- interstitial oxygen within the layer of free-standing single-layer 2H-MoTe2: HSE06 (remark: such sites, shapes and spins missed their lab check) N_↑ − N_↓ (q = -1) 1 μB, shortest O–Mo interatomic distance at charge -1 2.09 Å, Bader (QTAIM) charge of the O atom, q = -1 -1.20 e
- GaN (P63mc) with O on 6.25% of the N sites (2.7×10²¹ cm⁻³), periodic array of neutral dopants, at the undoped r2SCAN lattice, no spin-orbit coupling: LAK on r²SCAN geometries (remark: not checked against measurements) n/ND 1
- pair of neutral Rb and Zr atoms in vacuum, for the lowest-energy unrestricted determinant found: scalar-relativistic r²SCAN (remark: spin-contaminated, so the true ground state's may differ) net number of unpaired spins at a separation of 1.5 Å 3
- non-crystalline Ga-Zn oxide of metal composition Ga:Zn = 5:1, O vacancy (charge +1; the missing O was bonded to 3 Ga; nearest metals Ga at 1.6 Å, Ga at 2.0 Å, Ga at 2.1 Å, Zn at 3.1 Å and Ga at 3.1 Å): r2SCAN (remark: not checked against measurements; a learned potential made the glass; this form is never the stable one in HSE06) rms EPR linewidth ΔB_rms (whole pattern, In, Ga and H hyperfine structure) 128.3 mT, second-moment width √M2 of the full In, Ga and H ESR hyperfine envelope omitting the nucleus with the largest share of M2 7.7 mT, spin participation ratio (as a fraction of a cell of about 170 atoms) 0.027
- free-standing (111) slab of polar orthorhombic (Pca21) ZrO2 with 8 cation layers, uncapped clean surfaces, c-axis polar: r²SCAN+rVV10 (remark: not checked against measurements) bulk energy difference ΔE, parent phase minus monoclinic (P21/c) phase 34.8 meV per cation, E_vac at the face with positive polarisation charge referenced to E_vac at the face with negative polarisation charge -2.56 eV
- InGaZnO4 quenched into the amorphous state at 3 K ps⁻¹, O atom (bonded to 2 In and 1 Ga; 3.39 Å from the defect) at interstitial H (charge -1; as H on metal; nearest metals Zn at 1.7 Å, Ga at 1.8 Å, Ga at 3.0 Å, Zn at 3.3 Å and Ga at 3.3 Å): r2SCAN (remark: such values missed their lab check; a learned potential made the glass; usually not the lowest form at this charge; includes a lasting rearrangement of the glass) ¹⁷O C_Q 3.72 MHz, η (EFG) 0.65
- gaseous AlMe2⁺, singlet, cation of: dimethylaluminium: ωB97X-D3(BJ) Al partial atomic charge (Hirshfeld) 0.97 e, q_Hirshfeld per Me ligand 0.02 e
- the reaction cyclo[C(CHCH)CHCHCHCHCH]* + O* → cyclo[C(CHCH)CCHCHCHCH]* + OH* on Ru(10-15): rev-vdW-DF2 (remark: not checked against measurements) reaction energy relative to isolated adsorbed species, without coadsorbate interactions 0.29 eV
- gaseous BeI2, name: beryllium diiodide: ωB97M-V//ωB97X-D3(BJ) energy change of the cation on relaxation from the neutral geometry -0.03 eV
- LiRhAl2 (Fm-3m), r2SCAN structure: HSE06 + Boltzmann transport with a constant mean free path (remark: the same calculation in r2SCAN missed its lab check) initial slope dρ_H/dB of the ordinary Hall resistivity at 295 K (negative if electron-like) 0.607 ×10⁻¹⁰ m³/C
- CH3C(CH2)CCH adsorbed on Ru/Si-terminated CsCl-type RuSi(110): rev-vdW-DF2 (remark: this method missed its lab check) surface binding energy of the adsorbate, Eb (negative if bound) -2.48 eV, formation energy ΔEf with respect to gaseous CH4 and H2 4.90 eV
- amorphous TiO2 surface with an OH density of 4.1 nm⁻², reaction O-H* + Hf(NMe2)4 → O-Hf(NMe2)3* + HNMe2 (Hf(NMe2)4 = tetrakis(dimethylamido)hafnium) at a full inhibitor layer of bis(dimethylamino)dimethylsilane (bound by SiMe2(NMe2)2 + H* → SiC4H12N* + C2H7N; 2.0 per nm²), less one molecule per cell,, cell footprint 1.46 nm²: rev-vdW-DF2//r²SCAN+rVV10 (remark: not checked against measurements; an unconfirmed saddle; one patch of a glass that a learned potential made) apparent activation energy relative to the separated reactants -0.91 eV, ΔE‡ (from the adsorbed state) 0.68 eV, change in transition-state energy due to the inhibitor (inhibited − uninhibited, most favorable site on each) 0.86 eV